| Formula | Symmetry | Method | Result |
|---|---|---|---|
| AlN$_{2}$Ru | P$\bar{4}$m2 | DFT (PBEsol) | C$_{12}$ 120.2 GPa; C$_{13}$ 217.3 GPa; C$_{33}$ 410.1 GPa; C$_{44}$ 88.41 GPa; highest spin magnetic moment among all atomic sites 0.312 μB; Poisson's ratio (Hill) 0.357 |
| CoGe | Pm$\bar{3}$m | DFT (LDA) | C$_{12}$ 163.2 GPa; C$_{44}$ 33.92 GPa; highest spin magnetic moment among all atomic sites 0.674 μB; Poisson's ratio (Hill) 0.417; longitudinal sound speed in the polycrystalline material 4.898 km s⁻¹; v$_{t}$ (polycrystal) 1.847 km s⁻¹ |
| Co$_{2}$IrMo | P4/mmm | DFT (PBEsol) | C$_{12}$ 243.8 GPa; C$_{13}$ 218.3 GPa; C$_{33}$ 462.4 GPa; C$_{44}$ 214.6 GPa; highest spin magnetic moment among all atomic sites 0.365 μB; Poisson's ratio (Hill) 0.271 |